Computed values

[PBEsol on HSE06 geometries] baddeleyite-type HfO2, substitutional calcium on the hafnium site, charge -1, spin 1/2, about C1 symmetry, nucleus: O with 2 Hf at 1.96 to 2.04 Å and 1 Ca at 2.20 Å, 2.93 Å from the atom with the most spin (remark: this charge is never the stable one): isotropic hyperfine interaction with the oxygen-17 nucleus = -4.03 MHz, uniaxial hyperfine constant b of the oxygen-17 nucleus (A∥ = a + 2b) = -6.46 MHz, ¹⁷O quadrupolar coupling constant CQ = 1.68 MHz, integrated spin magnetization in the atom's Voronoi volume = 0.041 electrons
[r2SCAN on HSE06 geometries] monoclinic ZrO2, carbon-niobium pair (C_O–Nb_Zr), charge -2, spin 1/2, on the O site with 4 Zr at a mean 2.21 Å, about C1 symmetry, nucleus: O with 3 Zr at 2.14 to 2.25 Å and 1 Nb at 2.20 Å, 2.2 Å from the atom with the most spin (remark: in a test radical the isotropic part was over 25% off the all-electron value): isotropic hyperfine interaction with the oxygen-17 nucleus = -5.13 MHz, uniaxial hyperfine constant b of the oxygen-17 nucleus (A∥ = a + 2b) = -3.85 MHz
[DD-PBE0 on HSE06 geometries] alpha-Al2O3 [R-3c], magnesium-magnesium pair (Mg_Al–Mg_Al), charge +1, spin 3/2, about C1 symmetry, nucleus: O with 4 Al at 1.87 to 2.03 Å, 3.84 Å from the atom with the most spin (remark: the ground state is unsure): isotropic hyperfine interaction with the oxygen-17 nucleus = -2.89 MHz, uniaxial hyperfine constant b of the oxygen-17 nucleus (A∥ = a + 2b) = -3.92 MHz, ¹⁷O quadrupolar coupling constant CQ = 1.43 MHz, integrated spin magnetization in the atom's Voronoi volume = 0.064 electrons